Computed values

Within rev-vdW-DF2, splitting of chemisorbed CH₂CHCH into adsorbed CHCHCH and a hydrogen adatom on Si-terminated C54-type TiSi₂(111) (remark: this method missed its lab check; the surface itself rearranges) is found to have a forward activation barrier from the adsorbed reactant of 0.72 eV.
Within PBEsol on HSE06 geometries, the Hf vacancy (VHf) in baddeleyite-type hafnium(IV) oxide (charge -3, spin 1/2, about C1 symmetry) (remark: this charge is never the stable one) is found to have a sum of Hf atomic spin populations of -0.01 electrons and a sum of O atomic spin populations of 1.01 electrons.
Within CCSD(T)//ωB97X-D3(BJ), the protolytic ligand substitution of AlF₃(g) with HN(CH₃)₂(g) that produces Al(N(CH₃)₂)F₂(g) and releases HF(g) is found to have an enthalpy change from reactants to products at 298 K of 80.0 kJ mol⁻¹.
thermal (plasma-free) ALD of Ir on Ir(111), IrCl(CO)₃ + CH₃OH chemistry (doses: 10 Pa for 2 s then 100 Pa for 10 s, with 5 s purges) was studied in a mean-field microkinetic model on optB88-vdW//rev-vdW-DF2 (worse than guessing on published processes) (remark: this model missed its lab check; the model has no sink for the precursor's carbon, so any that stays limits growth; no growth of Ir; that may be false, as this functional puts deposition too far uphill), where its net growth per cycle (GPC) of Ir at 100 °C equals 0.00 atoms/nm².
Within optB88-vdW//rev-vdW-DF2, the decomposition of *SiH₃CH₃ to *CH₃ and *SiH₃ over ScSi(010) terminated by both Sc and Si (lattice constants c < a < b) (remark: the same calculation in rev-vdW-DF2 missed its lab check) is found to have a forward activation barrier from the adsorbed reactant of 0.54 eV and a transition-state energy referenced to the vapor-phase reactant of -0.59 eV.
Within DD-PBE0, a single H2O inserted into amorphous In-Ga-Zn oxide (2:1:3 cation ratio) as an intact molecule or an OH pair (at a site beside a void where it rests at charge 0 as two hydroxyls, with O bonded to Zn at 1.92 Å, Zn at 2.01 Å, In at 2.25 Å, and O bonded to Zn at 1.92 Å, Zn at 2.06 Å, Zn at 2.20 Å, Fermi level at the conduction band minimum, against water vapour) (remark: a learned potential made the glass; not checked against measurements, and a related check on crystals missed; without dispersion; one site in one model) is found to have an energy required to form the defect in charge state 0 of -0.64 eV.
A C atom (in C6H16HfN2; bonded to 3 H and N; one of 2 alike) of the adsorbed product of the step O-H* + O-Hf(NEtMe)3* → (O)2Hf(NEtMe)2* + HNEtMe (earlier: Hf(NEtMe)4 binds at O-H and loses NEtMe as HNEtMe) on La₂O₃(0001) (hexagonal, hydroxylated, 10.0 OH/nm²) (coverage 0.83 per nm²) was studied in PBEsol ΔSCF on r²SCAN+rVV10 geometries (remark: not checked against measurements; one of several forms of this termination; the surface is metastable, as it has a lower form; the product may have lower forms; a little less sure, as it converged slowly), where its C 1s core-electron binding energy (CEBE) relative to that of C with 3 H and one N as bonded neighbors in the free TEMAH molecule equals -1.74 eV.
The reaction MoF6 → MoF6* (between the inhibitors) at a full inhibitor layer of bis(dimethylamino)dimethylsilane (bound by SiMe2(NMe2)2 → SiC4H12N* + C2H6N*; 1.1 per nm²), less one molecule per cell, on bare TiN(100) (1.78 nm² cell) was studied in optB88-vdW//r²SCAN+rVV10 (remark: not checked against measurements), where its adsorbed-product state energy with respect to the isolated reactants equals -4.77 eV.
Ta at a substitutional site (TaGe) in Ge (germanium) (charge -1, 2 unpaired electrons, no free-carrier scattering, 1e20 defects/cm³) was studied in PBEsol (partly with r²SCAN force constants) + T-matrix and Boltzmann transport (remark: the same calculation in r2SCAN missed its lab check on dopants that give free carriers; leaves out scattering by the defect's spin or reorientation; from a small supercell, whose images affect the defect strongly; the host's gap nearly or wholly closes in this functional; sensitive to a small gap between the defect's levels), where its phonon thermal conductivity at 300 K with the defect's mass mismatch but unchanged force constants equals 35.6 W/mK and its κ_lat at 300 K with the defect modeled as a pure force-constant perturbation equals 29.1 W/mK.
Within r²SCAN-D4/SMD//B3LYP-D4, H₃PO₄-mediated Al–O bond scission in the Al₂O₃ model cluster AlF₂(H₂O)-OAl(OH)₂(H₂O) in water (3 further explicit waters, etchant at 1 mol/L, a path on which the metal first binds the new group) (remark: this method missed its lab check; the metal has fewer neighbors than in many solids, so may react far more easily than its film; the metal may hold too few waters; ωB97M-V's barriers on metals are below measured ones; forms with a further bridge, which can be much lower, were left out) is found to have an overall free-energy barrier ΔG‡ (25 °C, largest climb from the reactants or any earlier minimum) of 33.2 kJ mol⁻¹ and a common logarithm of the transition-state theory (TST) rate per bond per second in 1 molar etchant at 25 °C of 7.0.
Within HSE06, Li replacing In (LiIn) in bixbyite diindium trioxide (on the In site with 6 O neighbours at a mean 2.19 Å, net spin 1 μB at charge +1 and 0 μB at charge 0) (remark: the same atoms are lower as another defect; the carrier changes its orbital on the way; the host also self-traps holes; such barriers missed their lab check, and real ones can be far lower) is found to have a Marcus barrier height for hole trapping at the defect with charge 0 of 0.02 eV.
Within PBEsol, NbNiP in Pnma (r2SCAN structure, axes b < a < c) is found to have a ballistic conductance per unit area across the (111) plane of 0.193 ×10¹⁵ S/m².
Within r²SCAN+rVV10, the reaction La-O + HF → La-F + H-O of one molecule with one La-O bond in glassy LaAlO₃ (at one 2.53 Å bond picked for a low transition state, with the attacked La bonded to 6 O, and the leaving O to 1 Al and 3 La at angles of 96°, 98° and 174° to the bond, before the molecule comes) (remark: a learned potential made the glass) is found to have an attacked-La Bader charge of 2.14 e and a Bader charge on the leaving O atom of -1.53 e.
Within RPBE//r²SCAN+rVV10, the reaction GeH4(g) → GeH3* + H* (dissociative adsorption; GeH3 goes to the Ge atom and H to the Si atom) at the two atoms of one dimer (bare Ge and bare Si) on clean Ge(001)-2×1 (2.56 nm² cell) (remark: r2SCAN+rVV10 missed its lab check on barriers) is found to have an activation barrier from the adsorbed state of 0.34 eV, a transition-state energy relative to the separated reactants of 0.51 eV, an energy barrier of the reverse step of 1.81 eV and an E_a,overall (largest energy increase from any state to a later one) of 0.51 eV.
One H2O molecule in porous organosilicate glass (SiCOH) with a CH3:Si ratio of 2:3 (Si₂₇C₁₈O₄₅H₅₄ model) (at one cell's lowest site, centred 2.37 Å from the nearest atom of the undisturbed glass, closest contact H to O 2.02 Å, at rest) was studied in r²SCAN+rVV10 (remark: the glass is a bond-switching model), where its net Bader charge on the molecule equals -0.01 e, its maximum bond length in the molecule equals 0.971 angstrom, its maximum displacement d_max of any glass atom equals 0.18 angstrom and its strain energy stored in the glass equals 0.03 eV.
Vacancy-mediated migration of Ga in NiAl (nickel monoaluminide) in Pm3̄m (on Ni's site, paired with a vacancy of Ni, rich limits set by the pure elements or spontaneous vacancies, ignoring other compounds) was studied in PBEsol on r²SCAN geometries (remark: the same calculation in r2SCAN missed its lab check; an upper bound; diffusion in real samples may be far faster), where its E_a for diffusion, equilibrium c_v, Ni-rich equals 3.76 eV and its E_a for diffusion, equilibrium c_v, Al-rich equals 2.64 eV.
Within HSE06, a Si dangling bond (backed by two Si and one O) near the interface of La-doped HfO2/SiO2 on Si(001) (0.5 Å into the Si from interface 1, the upper (001) face of Si against SiO2) (remark: one site in one model; shallow levels aren't counted) is found to have a stable charge state at the Si VBM of 1 e and a stable charge q with the Fermi energy at the bottom of the Si conduction band of -1 e.
Within r²SCAN+rVV10, an In adatom on Ru(0001) is found to have a minimum adatom–Ru distance in the ground-state adsorption geometry of 2.73 angstrom, a height above the topmost atom of the clean surface at the most stable adsorption site of 2.20 angstrom, a net atomic charge from Bader analysis at the most stable site of 0.37 e and an unsigned Hirshfeld spin moment of the adatom in its ground-state adsorption site of 0.00 μ_B.
Within HSE06, a F–F defect pair (FO–FO) in quartz (silicon(IV) oxide) in P3₂21 (charge -1, spin 1/2, about C1 symmetry) (remark: this charge is never the stable one) is found to have a sum of F atomic spin populations of 0.03 electrons, a sum of O atomic spin populations of 0.27 electrons and a sum of Si atomic spin populations of 0.69 electrons.
An In atom (bonded to 6 O at 2.13 to 2.35 Å) in a-InGaZnO (In:Ga:Zn = 2:2:1) (defect-free, quenched sample 1) was studied in r²SCAN with semicore states (remark: such values missed their lab check, which had only other elements; a learned potential made the glass), where its ¹¹⁵In NMR quadrupolar coupling parameter C_Q equals 232 MHz.
Within PBEsol ΔSCF on HSE06 geometries, an Al atom (bonded to 4 O at 1.73 to 1.84 Å; 3.1 Å from the defect's centre; 2.9 Å into the amorphous Al2O3 from the interface) at interstitial H (charge -1; 2.2 Å into the amorphous Al2O3 from the interface) in a stack of amorphous Al2O3 on amorphous SiO2 (remark: atoms' shifts narrowly missed their lab check; one small model of the interface; includes a wider rearrangement of the stack; the frozen core made Al's shifts 12% off in test molecules) is found to have an Al 2p core-level shift with respect to the mean binding energy in the interior of a-Al₂O₃ without the defect of 0.19 eV, a ΔE_init(Al 2p) relative to the mean binding energy inside defect-free a-Al₂O₃ of 0.08 eV and a final-state contribution to the Al 2p core-level shift relative to the mean line inside defect-free amorphous Al₂O₃ of 0.11 eV.
Ta in place of one Mo atom 2.1 Å below the Mo(110) surface was studied in r²SCAN+rVV10 on rescaled rev-vdW-DF2 geometries (remark: the same calculation in rev-vdW-DF2 missed its lab check on pure metals), where its formation energy of substitutional Ta on the Mo site (referenced to the elemental solids) equals -0.55 eV and its segregation energy relative to the equivalent site 4.4 Å below the surface (negative if this site is favored) equals 0.03 eV.
Within r²SCAN with a full core hole, an O atom (neighbours Zn at 1.92 Å (which has 4 O), Zn at 1.95 Å (4 O), Zn at 1.99 Å (4 O), Zn at 2.03 Å (4 O); 3.13 Å from the defect) at an O vacancy (charge +2; the missing O was bonded to 2 In and 2 Zn; nearest metals In at 2.2 Å, In at 2.4 Å, Zn at 2.7 Å, Zn at 2.9 Å and Zn at 3.1 Å) in amorphous InGaZnO₄ cooled from the melt at 270 K/ps (remark: such values missed their lab check; a learned potential made the glass) is found to have a ΔE_onset (O K-edge XAS, relative to the same atom without the defect) of -0.07 eV and an O K-edge absorption centroid shift relative to the same atom without the defect of 0.07 eV.
the first transition state in the aqueous cleavage of the Si-Si bond of SiH2(SiH3)-SiH3 (a cluster model of silicon) by NH2O⁻ (3 further explicit waters, etchant at 1 mol/L, associative path; at this point: Si-O forms) was studied in ωB97M-V/SMD//B3LYP-D4, where its Wiberg index of the scissile Si–Si bond to the leaving group equals 0.99, its intrinsic atomic orbital (IAO) charge on the Si center equals 0.26 e, its IAO charge q(Si) of the leaving atom equals 0.38 e and its Wiberg bond order of the Si–O bond being formed equals 0.13.
Within DD-PBE0 on HSE06 geometries, Sb on N's site in wurtzite GaN in P63mc (charge +1, spin 1/2, about C1 symmetry, nucleus: Ga with 3 N at 1.92 to 1.94 Å and 1 Sb at 2.41 Å, 2.41 Å from the atom with the most spin) is found to have an e²qQ/h for ⁶⁹Ga of 18.9 MHz and a spin density integrated over the atom's Voronoi cell of 0.018 electrons.
Within r²SCAN-D4//PBE0-D3(BJ), the gas-phase reaction CH3C(CH2)CH3 → CH3CCH2 + CH3 (remark: not checked against measurements) is found to have a molar enthalpy of reaction at 298 K of 377.0 kJ mol⁻¹.
Within B2GP-PLYP-D3(BJ)//ωB97X-D3(BJ), gaseous IrCl⁺ (quartet, cation of: iridium monochloride) (remark: the doublet is spin-contaminated, so the true gap may differ much) is found to have an electronic energy of the S = 1/2 state relative to the S = 3/2 state of 0.44 eV.
Within HISS + transition-state theory with a kT/h prefactor, a Si dangling bond (backed by three Si, a centre of the Pb family) near the interface of SiO2 on Si(110) (0.8 Å into the Si from interface 2, total charge 0, reaction: Si• + H2 → Si-H + H) (remark: one path at one site in one model; the released atom ends up bonded, not free; the same calculation in HSE06 missed its lab check) is found to have a log10 of the ZPE-corrected forward rate constant in s⁻¹ at 125 °C of -0.9, a log10 of the ZPE-corrected forward rate constant in s⁻¹ at 400 °C of 5.0, a log10(k_rev/s⁻¹) with zero-point energy correction at 125 °C of 9.1 and a log10(k_rev/s⁻¹) with zero-point energy correction at 400 °C of 10.9.
Within PBEsol on rescaled r²SCAN geometries, F bound to the Ta vacancy in TaN (tantalum(III) nitride) in P6̄2m (the lowest of the inequivalent Ta sites, F next to 3 Ta and 6 N, including the vacancy's formation, F taken from F2 gas, removed Ta referred to the pure element) (remark: not checked against measurements) is found to have a solution energy E_sol excluding zero-point energy of 0.61 eV and an energy of dissolution (r2SCAN ZPVE included) of 0.67 eV.
An ordered monolayer of the amine C18H39N (R-NH2 → RNH2*, R = octadecyl) on adsorbate-free α-Al₂O₃(0001) (5.11 molecules per nm², 1 per cell) was studied in rev-vdW-DF2 (remark: this kind of calculation missed its lab check; such tilts were far too large), where its angle between the chain axis and the surface normal equals 30 degrees.
N replacing O (NO) in monoclinic gallium sesquioxide (on the O site with 3 Ga neighbours at a mean 1.91 Å, net spin 0 μB at charge +3 and 1 μB at charge +2, in a metastable form at charge +3) was studied in HSE06 (remark: one charge is never the lowest (negative U); a lower electronic state was found; the host also self-traps holes; such energies were too low in their lab check), where its vertical hole photoionization energy of the defect in charge state +3 equals 2.19 eV.
Within transition-state theory on r²SCAN+rVV10, bis(tert-butylimido)bis(dimethylamido)molybdenum adsorbed on NH₂/NH-terminated amorphous Si₃N₄ (4.3 NH₂/nm², 4.3 NH/nm²) (2.33 nm² cell) (remark: not checked against measurements; one patch of a glass that a learned potential made; the slab has a lower form) is found to have an Arrhenius desorption activation energy of the intact molecule at 250 °C of 1.01 eV, a log10 of the pre-exponential factor for molecular desorption in s⁻¹ at 250 °C of 19.0, a base-10 logarithm of the rate constant for desorption of the intact molecule in s⁻¹ at 150 °C of 7.0, a base-10 logarithm of the rate constant for desorption of the intact molecule in s⁻¹ at 250 °C of 9.3, a base-10 logarithm of the rate constant for desorption of the intact molecule in s⁻¹ at 350 °C of 10.9 and a base-10 logarithm of the rate constant for desorption of the intact molecule in s⁻¹ at 450 °C of 11.9.